* sapphire (Al$_{2}$O$_{3}$), hydrogen at an interstitial site (H$_{i}$), charge +1, C1 symmetry, local vibrational mode: the 2nd highest of 3, a bend or wag of H across its bond to O: r²SCAN isotope shift of the harmonic wavenumber (D in place of the defect's H) -346.2 cm-1, harmonic H/D wavenumber ratio (D in place of the defect's H) 1.365
* α-quartz SiO$_{2}$, zirconium on the silicon site next to hydrogen at an interstitial site (Zr$_{Si}$–H$_{i}$), charge +1, C1 symmetry, local vibrational mode: the only one, mainly a stretch of O-H: r²SCAN (remark: rough, as the stretch pulls hard on its neighbours) isotope shift of the harmonic wavenumber (D in place of the defect's H) -893.3 cm-1, harmonic H/D wavenumber ratio (D in place of the defect's H) 1.372, isotope shift of the harmonic wavenumber (¹⁸O in place of ¹⁶O at an O 0.99 Å from the defect's H) -11.0 cm-1
* diamond cubic Si in Fd-3m, C on Si's site next to S on Si's site, charge +1, C3v symmetry, local vibrational mode: the only one, 2-fold degenerate: r²SCAN isotope shift of the harmonic wavenumber (¹³C in place of ¹²C at the defect's C) -22.7 cm-1
* ZB GaAs, silicon on the arsenic site next to hydrogen at an interstitial site (Si$_{As}$–H$_{i}$), charge 0, nearly C3v symmetry, local vibrational mode: the 6th highest of 6, shared by the defect's H and Si: r²SCAN isotope shift of the harmonic wavenumber (³⁰Si in place of ²⁸Si at the defect's Si) -1.6 cm-1
* beta-Si$_{3}$N$_{4}$ in P6$_{3}$/m, no. 176, carbon on the silicon site next to oxygen at an interstitial site (C$_{Si}$–O$_{i}$), charge -2, C1 symmetry, local vibrational mode: the highest of 2 found about its light atoms, shared by the defect's O and C: r²SCAN (remark: further local modes may be missing) isotope shift of the harmonic wavenumber (¹³C in place of ¹²C at the defect's C) -39.4 cm-1, isotope shift of the harmonic wavenumber (¹⁸O in place of ¹⁶O at the defect's O) -34.0 cm-1
* monoclinic ZrO$_{2}$, lanthanum on the zirconium site next to hydrogen at an interstitial site (La$_{Zr}$–H$_{i}$), charge 0, C1 symmetry, local vibrational mode: the 2nd highest of 2, a bend or wag of H across its bond to O: r²SCAN (remark: the structure may be metastable in r2SCAN) isotope shift of the harmonic wavenumber (¹⁸O in place of ¹⁶O at an O 0.98 Å from the defect's H) -1.2 cm-1
* monoclinic HfO$_{2}$ in P2$_{1}$/c, no. 14, carbon on the oxygen site next to calcium on the hafnium site (C$_{O}$–Ca$_{Hf}$), charge +2, at a 3-fold site of O, C1 symmetry, local vibrational mode: the 2nd highest of 2, mainly a stretch of O-C: r²SCAN (remark: its lab check passed, but had no case like this) isotope shift of the harmonic wavenumber (¹³C in place of ¹²C at the defect's C) -28.8 cm-1, isotope shift of the harmonic wavenumber (¹⁸O in place of ¹⁶O at an O 1.33 Å from the defect's C) -20.5 cm-1
* wurtzite GaN, boron on the gallium site next to hydrogen at an interstitial site (B$_{Ga}$–H$_{i}$), charge +1, Cs symmetry, local vibrational mode: the 8th highest of 13, mostly of atoms other than the defect's H and B, in a phonon gap: r²SCAN (remark: its lab check passed, but had no case like this) isotope shift of the harmonic wavenumber (D in place of the defect's H) -7.9 cm-1, harmonic H/D wavenumber ratio (D in place of the defect's H) 1.016, isotope shift of the harmonic wavenumber (¹⁰B in place of ¹¹B at the defect's B) 0.7 cm-1, isotope shift of the harmonic wavenumber (¹⁵N in place of ¹⁴N at an N 1.01 Å from the defect's H) -5.3 cm-1